DFT results

| Compound | Symmetry | Case | Functional | Remark | Result |
|---|---|---|---|---|---|
| Pd8AuSn2 | Immm | - | DFT (PBEsol) | - | density of states within about 0.4 eV of the Fermi level 0.468 states/eV per atom |
| Sc5SiS4 | I4/m | (110) surface plane, 11.6 Å film | DFT-LDA | - | work function 3.07 eV |
| MoP2 | Cmc2_1 | substitutional Li on the Mo site, 1 in 12 | r2SCAN meta-GGA | - | density of states within about 0.4 eV of the Fermi level 0.197 states/eV per atom |
| Hf2Zr2TiSe10 | P3m1 | - | rVV10 | doubtful: the average over energy may be far from the value at the Fermi level itself, and can even change the other way | density of states within about 0.4 eV of the Fermi level 0.211 states/eV per atom |